DFT results

| crystal | space group | system | theory | γ_surf [J/m^2] |
|---|---|---|---|---|
| Y₅Pd₂Cu₂ | #139 | (001) surface plane | DFT-r2SCAN | 0.83 |
| ordered Cd₀.₂₅Zn₀.₇₅Se₀.₂₅S₀.₇₅ | #160 | (011̄2) surface plane | DFT-r2SCAN | 0.45 |